## amorphous form of InGaZnO$_4$, Zn atom (bonded to 4 O; 2.10 Å from the defect) at an O vacancy holding one H (charge +1; as H on metal; the missing O was bonded to 1 In, 1 Ga and 1 Zn; nearest metals Ga at 1.8 Å, Zn at 2.1 Å, In at 2.4 Å, Zn at 3.0 Å and Ga at 3.5 Å)
LAK on r2SCAN geometries results
remark: such values missed their lab check; a learned potential made the glass; includes a lasting rearrangement of the glass
quadrupole coupling C_Q of ⁶⁷Zn: 21.2 MHz